Computed values

An In atom (bonded to 4 O; to 5 O without the defect; 2.46 Å from the defect) at an O vacancy (charge +2; the missing O was bonded to 2 In and 1 Ga; nearest metals Ga at 2.1 Å, In at 2.5 Å, In at 2.5 Å, Ga at 2.6 Å and Ga at 3.3 Å) in am-InGaZnO4 was studied in LAK on r2SCAN geometries (remark: such values missed their lab check, which had only other elements; a learned potential made the glass), where its quadrupole coupling C_Q of ¹¹⁵In equals -171 MHz.